Computed values

| formula | space group | system | functional | remark | result |
|---|---|---|---|---|---|
| tetragonal Hf6ZrTiP2 | P4/mmm, tetragonal | - | DFT (LDA) | - | electronic DOS in a window of about ±0.2 eV centered on the Fermi energy 1.107 states/eV per atom; maximum site-projected spin moment 0.000 μB |
| tetragonal WCu8 | I4/mmm, tetragonal | on the lattice of WIr8 | hybrid DFT (HSE06) | - | electronic DOS in a window of about ±0.2 eV centered on the Fermi energy 0.448 states/eV per atom |
| tetragonal BaYBi | I4/mmm, tetragonal | - | DFT (r2SCAN) | - | electronic DOS in a window of about ±0.2 eV centered on the Fermi energy 1.314 states/eV per atom |
| hexagonal MgSiB4 | P6/mmm, hexagonal | on the lattice of MgAlB4 | DFT-PBEsol | - | electronic DOS in a window of about ±0.2 eV centered on the Fermi energy 0.152 states/eV per atom |
| NiCuAl2 | P4/mmm | +1% biaxial strain in the (001) plane | DFT (r2SCAN) | - | electronic DOS in a window of about ±0.2 eV centered on the Fermi energy 0.230 states/eV per atom; Fermi velocity averaged over the Fermi surface 9.359 10⁵ m/s; strain energy 1.304 meV per atom; direction-averaged in-plane stress σ_ip (positive for tension) 1.752 GPa |
| LaAgAuGa2 | P4/nmm | - | r²SCAN+rVV10 | - | electronic DOS in a window of about ±0.2 eV centered on the Fermi energy 0.528 states/eV per atom |
| cubic MgTiCu4 | F-43m, cubic | - | MS0 | - | electronic DOS in a window of about ±0.2 eV centered on the Fermi energy 0.493 states/eV per atom |
| tetragonal Zn2SnMg2Se5 | I4mm, tetragonal | - | r²SCAN-L | - | electronic DOS in a window of about ±0.2 eV centered on the Fermi energy 0.156 states/eV per atom |
| monoclinic AuIn | P21/m, monoclinic | - | hybrid DFT (HSE06) | - | electronic DOS in a window of about ±0.2 eV centered on the Fermi energy 0.250 states/eV per atom; Fermi velocity averaged over the Fermi surface 12.47 10⁵ m/s |
| cubic TaC | - | -3.6% biaxial strain in the (111) plane, other dimensions held | MS-B86bl | - | electronic DOS in a window of about ±0.2 eV centered on the Fermi energy 0.279 states/eV per atom; Fermi velocity averaged over the Fermi surface 10.44 10⁵ m/s; strain energy 78.52 meV per atom; direction-averaged in-plane stress σ_ip (positive for tension) -34.05 GPa |
| monoclinic TiNiAl6 | C2/m, monoclinic | - | DFT-PBEsol | - | electronic DOS in a window of about ±0.2 eV centered on the Fermi energy 0.419 states/eV per atom |
| orthorhombic Ru2IrCo3Ni2 | Pmmm, orthorhombic | -1.5% biaxial strain in the (001) plane | DFT-PBEsol | - | electronic DOS in a window of about ±0.2 eV centered on the Fermi energy 1.246 states/eV per atom; DOS spin polarization near E_F -11.53 %; maximum site-projected spin moment 1.474 μB; strain energy 7.009 meV per atom; direction-averaged in-plane stress σ_ip (positive for tension) -6.400 GPa |
| orthorhombic VCr | Imma, orthorhombic | - | vdW-DF3-opt1 | - | electronic DOS in a window of about ±0.2 eV centered on the Fermi energy 0.782 states/eV per atom; Fermi velocity averaged over the Fermi surface 4.316 10⁵ m/s |
| tetragonal ScIr2Co | P4/mmm, tetragonal | - | PBEsol+SOC | - | electronic DOS in a window of about ±0.2 eV centered on the Fermi energy 1.187 states/eV per atom; maximum site-projected spin moment 0.547 μB; largest single-atom μ_orb (magnitude) 0.061 μB |
| orthorhombic CuZnGa2 | Cmcm, orthorhombic | -3% biaxial strain in the (010) plane | DFT (LDA) | - | electronic DOS in a window of about ±0.2 eV centered on the Fermi energy 0.264 states/eV per atom |
| hexagonal Sn4C2AsSe | P-6m2, hexagonal | - | DFT-PBEsol | - | electronic DOS in a window of about ±0.2 eV centered on the Fermi energy 0.270 states/eV per atom |
| C15 UAl2 | - | - | DFT (r2SCAN) | - | electronic DOS in a window of about ±0.2 eV centered on the Fermi energy 1.422 states/eV per atom; DOS spin polarization near E_F 58.61 %; maximum site-projected spin moment 2.422 μB |
| LaAlSi2 | P-3m1 | - | DFT-PBEsol | - | electronic DOS in a window of about ±0.2 eV centered on the Fermi energy 0.315 states/eV per atom |
| tetragonal NbSbTe | P4/nmm, tetragonal | on the lattice of PuSbTe | LDA (VWN) | - | electronic DOS in a window of about ±0.2 eV centered on the Fermi energy 1.091 states/eV per atom |
| tetragonal Nb5W4Cr | P4/mmm, tetragonal | - | N12 | - | electronic DOS in a window of about ±0.2 eV centered on the Fermi energy 0.754 states/eV per atom |
| trigonal Cu3In2 | P-3m1, trigonal | - | DFT (LDA) | - | electronic DOS in a window of about ±0.2 eV centered on the Fermi energy 0.246 states/eV per atom |
| orthorhombic Pd3Au3In2 | Pmmm, orthorhombic | -1.5% uniaxial strain along [001], other dimensions held | DFT (r2SCAN) | doubtful: the k-mesh, or the interpolation on it, may be too coarse | electronic DOS in a window of about ±0.2 eV centered on the Fermi energy 0.356 states/eV per atom |
| cubic AuCuGaAl | F-43m, cubic | - | SCAN | - | electronic DOS in a window of about ±0.2 eV centered on the Fermi energy 0.362 states/eV per atom; Fermi velocity averaged over the Fermi surface 8.699 10⁵ m/s |
| trigonal Sc2C | P-3m1, trigonal | - | AM05 | - | electronic DOS in a window of about ±0.2 eV centered on the Fermi energy 0.911 states/eV per atom; Fermi velocity averaged over the Fermi surface 2.086 10⁵ m/s |
| cubic Nb3W5 | Im-3m, cubic | -1.2% biaxial strain in the (001) plane | hybrid DFT (HSE06) | - | electronic DOS in a window of about ±0.2 eV centered on the Fermi energy 0.413 states/eV per atom; strain energy 6.424 meV per atom; direction-averaged in-plane stress σ_ip (positive for tension) -5.324 GPa |
| monoclinic MnGeSe4 | C2/m, monoclinic | on the lattice of MnGeS4 | rVV10 | - | electronic DOS in a window of about ±0.2 eV centered on the Fermi energy 0.417 states/eV per atom; DOS spin polarization near E_F -3.04 %; Voigt–Reuss–Hill shear modulus 24.25 GPa; aggregate Young's modulus Y (VRH) 66.56 GPa; maximum site-projected spin moment 2.523 μB; ν_H 0.372 |
| Hf2PbC | P63/mmc | - | hybrid DFT (HSE06) | - | electronic DOS in a window of about ±0.2 eV centered on the Fermi energy 0.278 states/eV per atom |
| monoclinic Pd7Sn3 | C2/m, monoclinic | +3% biaxial strain in the (001) plane, other dimensions held | DFT (r2SCAN) | - | electronic DOS in a window of about ±0.2 eV centered on the Fermi energy 0.412 states/eV per atom; strain energy 27.18 meV per atom; direction-averaged in-plane stress σ_ip (positive for tension) 8.000 GPa |
| rhombohedral AgTlO2 | R-3m, rhombohedral | +1.2% biaxial strain in the (11-20) plane | DFT (LDA) | - | electronic DOS in a window of about ±0.2 eV centered on the Fermi energy 0.244 states/eV per atom; Fermi velocity averaged over the Fermi surface 2.343 10⁵ m/s; strain energy 2.662 meV per atom; direction-averaged in-plane stress σ_ip (positive for tension) 2.244 GPa |
| trigonal Fe5Si | P-3m1, trigonal | +1% biaxial strain in the (0001) plane, other dimensions held | r²SCAN+rVV10 | - | electronic DOS in a window of about ±0.2 eV centered on the Fermi energy 0.628 states/eV per atom; DOS spin polarization near E_F -46.33 %; maximum site-projected spin moment 2.695 μB |
| tetragonal RaCr2Bi2 | I4/mmm, tetragonal | at 1.5 GPa | DFT-PBEsol | - | electronic DOS in a window of about ±0.2 eV centered on the Fermi energy 0.603 states/eV per atom; maximum site-projected spin moment 3.414 μB |
| orthorhombic Nb3W3Mo2 | Cmm2, orthorhombic | - | DFT (r2SCAN) | - | electronic DOS in a window of about ±0.2 eV centered on the Fermi energy 0.554 states/eV per atom |